## α-cristobalite SiO2(101) surface with 4.9 single silanol groups per nm², band of the Si-O stretch of O bonded to Hf and Si (mixed with the Hf-O stretch of O bonded to Hf and Si; one mode per cell) at the reacting site before the step O-HfI3* + H → O-HfI2* + HI (earlier: HfI4 binds at O-H and loses I as HI), 1.6 nm² cell
r2SCAN+rVV10 results
mean bond length ⟨r⟩ of the stretching bonds: 1.622 Å
Cartesian interatomic force constant along the bond: 22.3 eV/Å²
proportion of the band due to the named motion: 52 %